DFT results

When an N dangling-bond site backed by two Si with F added, close to the Si<sub>3</sub>N<sub>4</sub>/polar-Al<sub>0.25</sub>Ga<sub>0.75</sub>N interfaces (N-face (000-1) Al<sub>0.25</sub>Ga<sub>0.75</sub>N/a-Si<sub>3</sub>N<sub>4</sub> interface 2, 1.8 Å into the Si<sub>3</sub>N<sub>4</sub>) is calculated with HSE06 (remark: one site in one model; one charge is only metastable; a lower structure may be missing; the passivant doesn't stay bonded at the defect; the defect moves or rebonds away from this site; a nearby site is lower; a lower state of another sort isn't counted; this method missed its lab check), the ε(-1/-2) − E<sub>VBM</sub>, Al<sub>0.25</sub>Ga<sub>0.75</sub>N is -0.58 eV. When near-interface V_O, SiO<sub>2</sub> on the polar faces of Al<sub>0.25</sub>Ga<sub>0.75</sub>N (a-SiO<sub>2</sub>/Al<sub>0.25</sub>Ga<sub>0.75</sub>N(000-1) N-face, interface 2, 2.7 Å into the a-SiO<sub>2</sub>, site bonded to 2 Si) is calculated with TASK (remark: one site in one model; a metastable level in HSE06; not converged with the cell's size; the same calculation in HSE06 missed its lab check), the ε(+1/0) − E<sub>VBM</sub>, Al<sub>0.25</sub>Ga<sub>0.75</sub>N is 2.13 eV.